α-cristobalite SiO2 (101) with a trimethylsiloxy grafting density of 2.4 nm⁻² and a surface OH density of 2.4 nm⁻², surface O atom (bonded to Si, and to Si of the adsorbate; 3.3 Å below the adsorbate-free surface's top heavy atom) beside the adsorbed product of the step O-H* + SiMe3(NMe2) → O-SiMe3* + HNMe2, surface coverage 0.61 nm⁻² by r2SCAN+rVV10 (remark: one of several forms of this termination; the product may have lower forms) => length of the O–Si bond 1.60 Å, oxygen–silicon bond distance to the adsorbate 1.66 Å